r²SCAN run on O-doped Σ9 (114)[1-10] symmetric tilt grain boundary of fcc Cu, most stable interstitial site, solute coverage of 1 atom per 1.08 nm² (remark: this method missed its lab check) finished: E_seg relative to an interstitial site in bulk Cu (negative if bound) = -0.69 eV